According to a mean-field microkinetic model on r2SCAN+rVV10//rev-vdW-DF2 (worse than guessing on published processes), the Mo(C₆H₆)₂/SiH₄ thermal ALD process for MoSi₂ on Si-terminated hexagonal MoSi₂(10-11) (doses: 10 Pa for 2 s then 100 Pa for 10 s, with 5 s purges) (remark: this model missed its lab check; the model has no sink for the precursor's carbon, so any that stays limits growth; no growth of MoSi2, with solid SiC favoured; that may be false, as this functional puts deposition too far uphill; the lack of growth may be false, as a ligand can't leave in the model) has a net Mo growth per cycle (200 °C) of 0.00 atoms/nm², a net Si growth per cycle (200 °C) of 0.00 atoms/nm², a net Mo growth per cycle (300 °C) of 0.00 atoms/nm² and a net Si growth per cycle (300 °C) of 0.0089 atoms/nm².

At the level of a mean-field microkinetic model on RPBE//rev-vdW-DF2 (worse than guessing on published processes), thermal ALD of Mo on Mo(110) from MoH2(EtCp)2, then CH3CH2I, then H2 (doses: 10 Pa for 2 s then 100 Pa for 10 s then 100 Pa for 10 s, with 5 s purges) (remark: this model missed its lab check; the precursor already loosens a ligand as it lands; the model has no sink for the precursor's carbon, so any that stays limits growth; self-limited growth, with solid Mo2C favoured; not yet steady; growth that counts as self-limited may still rise with the dose) shows a net Mo growth per cycle (200 °C) of 0.40 atoms/nm².